DFT results

Sc2S2Se (space group #71), Y-on-Sc substitution (Y_Sc), 1/18 substitution
functional: MACE-MPA-0 (machine-learned potential)
substitution energy E_sub: -0.3 eV

Au-Ag-Sn compound Au9Ag2Sn (space group #123), neutral vacancy on the Ag sublattice (V_Ag), 24 atoms/cell
functional: HSE03
density of electronic states g(E) within roughly 0.4 eV on either side of the Fermi level: 0.300 states/eV per atom